First-principles data

With PBEsol+SOC + Landauer transport, we obtain for tantalum impurity at the Σ5 (310)[001] symmetric tilt boundary in fcc iridium (substituting for Ir, 1.07 solute atoms per nm²) (remark: the same calculation in r2SCAN missed its lab check on pure metals' clean boundaries; may not be converged) a ΔRA relative to the clean boundary of 0.046 fΩ m², an area-specific resistance of 0.872 fΩ m², a mean electron reflectance of 63.0 % and a Landauer–Büttiker conductance per unit area of 0.7224 ×10¹⁵ S/m².
Calculations on a surface O atom (bonded to H and 3 Y; 0.2 Å above the adsorbate-free surface's top heavy atom) beside reacted acetylacetone (enol) (split into C5H7O2 (on Y) and H (on O)) on bare bixbyite Y2O3(111) (coverage 0.52 per nm²) with r2SCAN ΔSCF on r2SCAN+rVV10 geometries (remark: its lab check passed, but had no case like this; other products may be lower) yield a binding energy E_b of the oxygen 1s level with respect to the vacuum level of the surface without adsorbates (calibrated to one measured line) of 536.52 eV, an E_B(O 1s) − E_B(substrate O 1s) of 2.71 eV, an O 1s XPS shift due to initial-state effects, measured from the substrate's own peak of 1.34 eV and a core-hole screening contribution to the O 1s BE shift relative to the substrate signal of 1.37 eV.
With r2SCAN ΔSCF on r2SCAN+rVV10 geometries, we obtain for a Mo atom (in a molecule with no bond to the surface; bonded to 4 N) of intact adsorbed Mo(NMe2)4 on low-cristobalite SiO2 (101) facet terminated by single silanols at 4.9/nm² (coverage 0.61 per nm²) (remark: its lab check passed, but had no case like this; its calibration, in a metal, may not carry over; less sure for a transition metal in a compound) a binding energy E_b of the molybdenum 3d5/2 level with respect to the vacuum level of the surface without adsorbates (calibrated to one measured line) of 233.72 eV.
With rev-vdW-DF2, we obtain for chd adsorbed on Ru(0001) precovered with 1.9 (MeCp) per nm² (1.59 nm² cell, chd: 1,3-cyclohexadiene) (remark: this method missed its lab check on clean surfaces; the clean surface's cell may differ in width) a change in adsorbate binding energy from the clean surface (positive = weakened, negative = strengthened) of 0.42 eV.
Calculations on Ni_i in arsenic selenide (As2Se3) (C2/m, No. 12) with HSE yield a nearest-neighbor Ni-As distance (charge state +2) of 2.48 Å.
Calculations on the Zn_Ga-Al_Ga associate in beta-gallium(III) oxide (charge -1, on the Ga site with 6 O at 1.94 to 2.07 Å, atom: Zn with 6 O at 1.99 to 2.23 Å, part of the defect) with r²SCAN yield a net Bader charge on Zn in the ground state of 1.38 e.
With ωB97X-D3(BJ), we obtain for the gas-phase reaction MoCl5 + Si(OCH3)(OSiH3)3 → Mo(CH3O)Cl4 + SiCl(OSiH3)3 (second reactant: a molecular model of a methoxy group; surface modeled: silica) an entropy of reaction at 298 K and 1 bar of 4.2 J/(mol K).
With r2SCAN+rVV10//rev-vdW-DF2, we obtain for CH3OH on Al-terminated NiAl(100) (remark: the same calculation in rev-vdW-DF2 missed its lab check on binding energies) a harmonic free energy of adsorption at 10 Pa and 200 °C of 0.04 eV, a harmonic free energy of adsorption at 10 Pa and 300 °C of 0.27 eV and a harmonic free energy of adsorption at 10 Pa and 400 °C of 0.51 eV.
Calculations on Mn at the coincidence interface of Ir(111) with bcc Ta(110) (substituting on the most open Ir site, one solute atom per 0.77 nm², matched at 6:5 surface cells, rotated by 19.5°, Ta strained by 0.8% and -1.3%) with r²SCAN (remark: not checked against measurements; an idealized interface, with no sites tried inside the Ta) yield a segregation energy relative to a substitutional site in bulk Ir (negative = favorable segregation) of 0.65 eV.
With harmonic transition-state theory on RPBE//rev-vdW-DF2, we obtain for the reaction CO* → C* + O* on Si-terminated HfSi(210) (axes b < c < a) (remark: the surface itself rearranges) a log10(k_1/s⁻¹), forward step, T = 200 °C of -6.5, a log10(k_1/s⁻¹), forward step, T = 300 °C of -3.1, a log10(k_1/s⁻¹), forward step, T = 400 °C of -0.8, a log10 of the reverse rate constant in s⁻¹ at 300 °C, per site at unit coverages of -8.5 and a log₁₀ of the surface reaction probability per collision from the gas phase at 300 °C of -12.7.
With r²SCAN, we obtain for the H_i-H_i associate in alpha-tin monoxide (charge +2, C1 symmetry, local vibrational mode: the 3rd highest of 6, a bend or wag of H across its bond to O) (remark: the structure may be metastable in r2SCAN) a ν_harm of 1032 cm-1 and a harmonic vibrational frequency of the doubly deuterated defect (both H → D) of 739 cm-1.
Calculations on Rh on Al's site in α-Al2O3 (R-3c) (charge +1, spin 1/2, about C1 symmetry, nucleus: O with 3 Al at 1.86 to 2.01 Å and 1 Rh at 1.94 Å, 1.94 Å from the atom with the most spin) with HSE yield an isotropic hyperfine parameter a for ¹⁷O of -7.45 MHz, an anisotropic ¹⁷O hyperfine coupling constant b (A∥ = a + 2b) of -12.2 MHz, a ¹⁷O quadrupole coupling constant of -4.90 MHz, a η_Q of 0.48, an atomic spin population (Voronoi partitioning) of 0.062 electrons and a site-projected net spin of s character (PAW sphere) of 0.001 electrons.
Calculations on the VF4⁺ + F + 2e⁻ channel in electron ionization of gaseous VF5 with CCSD(T)//ωB97X-D3(BJ) (remark: not checked against measurements; some of this molecule's thresholds have a large triples correction) yield a thermochemical reaction threshold ΔE(0 K) of 13.11 eV.
With HISS, we obtain for an interstitial H defect in the near-interface region of an amorphous Al2O3/bixbyite In2O3(001) stack (1.2 Å into the amorphous Al2O3 from interface 1, bonded to 1 O at charge +1, bonded to 2 In at charge -1) (remark: one site in one model; shallow levels aren't counted) a stable charge state across the band gap of bixbyite In2O3 of 1 e.
With r²SCAN, we obtain for interstitial P in RuO2 (P42/mnm) (most stable site, P next to 3 O, host Ru displaced off the lattice sites, P taken from PH3 with release of H2) (remark: not checked against measurements; run without spin, though r2SCAN would give the crystal moments) a solution energy without ZPE correction of -0.13 eV and a heat of solution with zero-point correction of -0.25 eV.
With r2SCAN on r2SCAN+rVV10 geometries, we obtain for a Cl atom (bonded to Mo, and to C of the surface) of intact adsorbed MoO2Cl2 on hydrogen-free diamond(100) (2×1) symmetric-dimer surface (coverage 0.99 per nm²) (remark: partly dissociated, with a bond stretched by over 18%) a Cl Bader charge (ground state) of -0.24 e, a Cl Bader charge (core-hole state, incl. hole charge) of 0.22 e and an extra electrons in the adsorbate's Bader volumes with the core hole relative to the ground state (overestimate of charge transfer) of 0.43.
With LAK on r2SCAN geometries, we obtain for an O atom (bonded to 3 In and 1 Zn; 2.83 Å from the defect) at interstitial H (charge +1; as a hydroxyl; nearest metals Zn at 2.4 Å, In at 2.5 Å, In at 2.6 Å, In at 2.7 Å and In at 3.0 Å) in amorphous In-Ga-Zn-O (In:Ga:Zn = 5:1:6) (remark: such values missed their lab check; a learned potential made the glass; the structure isn't a minimum in HSE06) an electric quadrupole coupling constant C_Q of the O-17 nucleus of -1.59 MHz.
With LAK on r2SCAN geometries, we obtain for an O atom (bonded to 1 In and 3 Zn; 3.93 Å from the defect) at interstitial H (charge -1; as a hydroxyl; nearest metals Zn at 2.5 Å, Zn at 2.5 Å, In at 2.6 Å, In at 2.9 Å and In at 3.1 Å) in amorphous In-Zn-O with In:Zn = 1:1 (remark: such values missed their lab check; a learned potential made the glass; it may ionize in a larger cell; metals trap two of the electrons, and in HSE06 such forms are almost never as stable as charge +1; includes a lasting rearrangement of the glass) an electric quadrupole coupling constant C_Q of the O-17 nucleus of -0.58 MHz.
With HSE, we obtain for Zn on Ti's site in rhombohedral BaTiO3 (R3m) a nearest-neighbor Zn-O distance (charge state +2) of 1.89 Å, a Zn displacement from the ideal lattice site, charge state +2 of 0.32 Å, a nearest-neighbor Zn-O distance (charge state +1) of 1.88 Å, a Zn displacement from the ideal lattice site, charge state +1 of 0.57 Å, a nearest-neighbor Zn-O distance (charge state 0) of 2.00 Å and a Zn displacement from the ideal lattice site, charge state 0 of 0.31 Å.
With r2SCAN ΔSCF on r2SCAN+rVV10 geometries, we obtain for an F atom (bonded to 2 Hf of the surface; one of 3 alike) of reacted NF3 (split into N (on O) and 3 × F (on Hf)) on pristine monoclinic HfO2(001) (coverage 0.95 per nm²) (remark: not checked against measurements; the surface is metastable, as it has a lower form; other products may be lower) a F 1s core-level shift (CLS) from the line of F bound to N in gas-phase NF3 of -4.23 eV, an initial-state contribution to the fluorine 1s chemical shift from fluorine bonded to nitrogen in NF3 vapour of -2.47 eV and an electronic relaxation part of the fluorine 1s XPS shift, referenced to F attached to N in NF3 vapour of -1.76 eV.
Calculations on Ru substituting for Al at the coincidence interface of Al3Sc(111) with two sheets of graphene (one solute atom per 0.87 nm², matched at 3:16 surface cells, rotated by 30°, graphene strained by 1.8% and 1.8%) with r2SCAN+rVV10 (remark: the same calculation in r2SCAN missed its lab check; an idealized interface, with no sites tried inside the graphene; a lower, rearranged form isn't counted) yield a Rice-Wang change in work of separation per solute atom, solute on the Al3Sc fracture surface (negative if embrittling) of 0.03 eV and a segregation-induced change in W_sep per unit area (solute staying on the Al3Sc fracture surface) of 0.01 J m⁻².
With transition-state theory on r2SCAN+rVV10 with PBEsol's prefactor, we obtain for a single Ni adatom at a B step (with a triangular microfacet) of Pd(111) (remark: this method missed its lab check on barriers; the slab's magnetism may be an artefact; the prefactor is assumed, and may be tenfold off) a per-path rate constant for interlayer exchange down the step at 25 °C of 8.6e+08 s⁻¹, a per-path rate constant for interlayer exchange down the step at 100 °C of 4.3e+09 s⁻¹, a per-path rate constant for interlayer exchange down the step at 250 °C of 2.7e+10 s⁻¹ and a per-path rate constant for interlayer exchange down the step at 400 °C of 7.6e+10 s⁻¹.
With GGA-PBEsol, we obtain for the band of the skeletal bend at Al bonded to C and three O (the lower in wavenumber of 2 such; 2 modes per cell) at the reacting site before the step O-AlMe(OiPr)* + H2O → O-Al(OH)(OiPr)* + CH4 (earlier: AlMe2(OiPr) monomer binds at O-H and loses Me as CH4) on a-InGaZnO4 with 6.9 surface OH sites per nm² (1.2 nm² cell) (remark: such values missed their lab check in r2SCAN+rVV10; one small patch, and a learned potential made the glass) an ω_harm (intensity-weighted mean) of 419 cm-1.
With optB88-vdW//rev-vdW-DF2, we obtain for Si3H8* → SiH3SiH2* + SiH3* on TaSi2(10-12) with Si termination and a N(CH3)2 precoverage of 3.9 per nm² (1.53 nm² cell) (remark: not checked against measurements; an adsorbed state may be short-lived; it may split as it lands; the surface itself rearranges; the layer rearranges into a higher form than its reference, and a lower one may exist) a ΔE of reaction with adsorbates at infinite separation of -0.56 eV.
With r2SCAN on HSE06 geometries, we obtain for the Al_Si-Al_Si associate in sinoite (disilicon dinitride oxide) (charge -1, spin 1/2, about C1 symmetry, nucleus: Al with 1 O at 1.70 Å and 3 N at 1.81 to 1.87 Å, part of the defect, 1.87 Å from the atom with the most spin) (remark: the isotropic part lacks core polarization) a ²⁷Al Fermi contact coupling A_iso of -23.6 MHz and a b(²⁷Al) = (A_∥ − A_iso)/2 of 0.35 MHz.
With r2SCAN on HSE06 geometries, we obtain for the Y_Al-B_Al associate in aluminum nitride (AlN) (charge -1, spin 1/2, about Cs symmetry, nucleus: N with 1 B at 1.59 Å and 3 Al at 1.91 to 1.92 Å, 1.59 Å from the atom with the most spin, mean of 2 alike) a ¹⁴N nuclear quadrupole coupling constant of 1.46 MHz and an atomic spin population (Voronoi partitioning) of 0.043 electrons.
Calculations on SiHCl3* on Ni/Si-terminated NiSi(111) bearing 0.6 pre-adsorbed 1,4-diisopropyl-1,4-diazabutadiene (iPr-dad) molecules per nm² (1.54 nm² cell, iPr-dad: 1,4-diisopropyl-1,4-diazabutadiene) with rev-vdW-DF2 yield a net charge of the adsorbed species by Bader analysis of -0.08 e, a work function shift upon adsorption of 0.25 eV and a top harmonic vibrational frequency of the adsorbed species of 2195 cm-1.
With r2SCAN+rVV10, we obtain for fluorinated monoclinic ZrO2(001), with 7.5 bridging F per nm², after replacing 2.8 O per nm² by 2 F each (1.07 nm² cell) (remark: a rebuilt layer, which a real surface needn't reach) an initial mean Bader charge of surface Zr later bonded to 1 added F of 2.70 e, a mean net atomic charge (Bader) after modification, surface Zr with 1 added F neighbours of 2.76 e, an average length of intact back bonds to F and O before modification, for surface Zr that bonds to 1 added F of 2.161 Å and a modified-surface average length of uncleaved back bonds to fluorine and oxygen, for surface zirconium bound to 1 of the introduced fluorine atoms of 2.132 Å.
With harmonic transition-state theory on optB88-vdW//rev-vdW-DF2, we obtain for the surface reaction cyclo[C(CH3)(NCH3)N(CH3)Si](a) → SiC(CH3)(NCH3)2(a) on the Ni(111) facet (remark: the same calculation in rev-vdW-DF2 missed its lab check on barriers; a bond is so stretched that an adsorbate may be little more than its pieces; probably too high; only an estimate, as no saddle converged; further bonds break past the saddle) a log10(k_1/s⁻¹), forward step, T = 200 °C of 0.1, a log10(k_1/s⁻¹), forward step, T = 300 °C of 2.3 and a log10(k_1/s⁻¹), forward step, T = 400 °C of 3.9.
With rev-vdW-DF2//r2SCAN+rVV10, we obtain for the TaCl5 + bare rutile TiO2(110) system (coverage 0.87 per nm², intact) (remark: not checked against measurements; depends on the slab's thickness; at best metastable, as a reacted form is lower in r2SCAN+rVV10) an E_ads (negative for stable adsorption) of -0.70 eV.
With LAK on r2SCAN geometries, we obtain for an In atom (bonded to 5 O; 2.86 Å from the defect) at interstitial H (charge +1; as a hydroxyl; nearest metals Zn at 2.2 Å, In at 2.4 Å, In at 2.6 Å, Ga at 2.6 Å and In at 2.9 Å) in amorphous In-Ga-Zn-O (In:Ga:Zn = 3:1:1) (remark: such values missed their lab check, which had only other elements; a learned potential made the glass) a quadrupole coupling constant C_Q of ¹¹⁵In of 154 MHz.
Calculations on one impact of a neutral 25 eV Ar atom on bare Al(100) slab (incident along the normal, aimed at a point 0.1 Å from the highest Al atom, on a line that passes 0.10 Å from Al at the top and 1.90 Å from Al 2.1 Å below the top, slab at 0 K) with r²SCAN (remark: not checked against measurements; one trajectory, not a mean) yield a lasting change in total energy on going from the undisturbed target and free incident particle to the relaxed target plus any departed particles at rest of 1.04 eV.